Compound, Space group, Functional, Result
YPdZnSi2, I-4m2, r2SCAN meta-GGA, imaginary part of the interband dielectric function at 3 eV 17; imaginary part of the interband dielectric function at 5 eV 9.2
La2CuGa4Al3, P-4m2, r2SCAN meta-GGA, imaginary part of the interband dielectric function at 0.5 eV 76; imaginary part of the interband dielectric function at 0.75 eV 48; imaginary part of the interband dielectric function at 1 eV 42; imaginary part of the interband dielectric function at 1.25 eV 36; imaginary part of the interband dielectric function at 1.5 eV 32; imaginary part of the interband dielectric function at 2 eV 31
Ni3SiP, Pmc21, r2SCAN meta-GGA, imaginary part of the interband dielectric function at 0.5 eV 61; imaginary part of the interband dielectric function at 0.75 eV 35; imaginary part of the interband dielectric function at 1 eV 38; imaginary part of the interband dielectric function at 1.25 eV 26; imaginary part of the interband dielectric function at 1.5 eV 21; imaginary part of the interband dielectric function at 2 eV 23
Mg4CuAg3, P4/mmm, r2SCAN meta-GGA, imaginary part of the interband dielectric function at 3 eV 3.9; imaginary part of the interband dielectric function at 5 eV 2.5
BaMgGa2, P2_1/m, r2SCAN meta-GGA, imaginary part of the interband dielectric function at 3 eV 16; imaginary part of the interband dielectric function at 5 eV 4.6
Ca2Zn2Ge3, Cmcm, r2SCAN meta-GGA, imaginary part of the interband dielectric function at 0.5 eV 39; imaginary part of the interband dielectric function at 0.75 eV 20; imaginary part of the interband dielectric function at 1 eV 18; imaginary part of the interband dielectric function at 1.25 eV 19; imaginary part of the interband dielectric function at 1.5 eV 19; imaginary part of the interband dielectric function at 2 eV 19
Al, Pm-3n, r2SCAN meta-GGA, imaginary part of the interband dielectric function at 0.5 eV 297; imaginary part of the interband dielectric function at 0.75 eV 180; imaginary part of the interband dielectric function at 1 eV 113; imaginary part of the interband dielectric function at 1.25 eV 67; imaginary part of the interband dielectric function at 1.5 eV 34; imaginary part of the interband dielectric function at 2 eV 16
ScNiCuSn, F-43m, r2SCAN meta-GGA, imaginary part of the interband dielectric function at 3 eV 14; imaginary part of the interband dielectric function at 5 eV 11